Computed values

rhombohedral NaLuTe2 [R-3m, #166] by WC -> mean electron mass 0.43 electron masses
rhombohedral ZnInAsTe [R3m, #160] by DFT-PBEsol (remark: doubtful: the gap is so narrow that the bands may be inverted) -> mean electron mass 0.03 electron masses
rhombohedral Zr3Si3N8 [R-3m, #166] by TASK -> mean electron mass 0.52 electron masses
orthorhombic Al3NPAs [Imm2, #44] by DFT-PBEsol -> mean electron mass 0.16 electron masses